Compound, Symmetry, Method, ΔE_f [eV per atom]
hexagonal Pa5Bi3Sb, P63/mcm, r2SCAN+rVV10, -0.33
orthorhombic KFeF3 (potassium iron(II) fluoride), Cmmm, r2SCAN+U, -2.79
LiRh6BeP3, P-6m2, r2SCAN, -0.72
trigonal KZn(SO4)Cl, P3, r2SCAN, -1.75